Computed values

Formula; Symmetry; System; Functional; Remark; Integrated p spin density inside the atomic PAW sphere [electrons]
HfO2; Pca21; Ta_Hf–Sr_Hf pair, charge 0, spin 1/2, about C1 symmetry, nucleus: O with 1 O at 2.08 Å, 2 Hf at 2.08 Å and 1 Sr at 2.32 Å, with the most spin; HSE06 hybrid DFT; "this charge is never the stable one; the electron may be partly the host's own"; 0.512
m-ZrO2; -; Mo_Zr, charge -1, spin 3/2, about C1 symmetry, nucleus: O with 3 Zr at 2.09 to 2.16 Å, 2.73 Å from the atom with the most spin; HSE06 hybrid DFT; -; 0.022